First-principles data

[DFT-r2SCAN] HfMn3Pt12 (No. 123): magnetisation = 0.66 T, spin polarisation at Fermi level = 17 %
[DFT-HSE06] TlZr2TaO8 (No. 65): computed band gap = 3.23 eV
[DFT-r2SCAN] GeB2S4 (No. 66): density = 3.10 g/cm³
[r²SCAN+U+rVV10] CdMnSnCl6 (No. 163): energy of formation = -1.35 eV per atom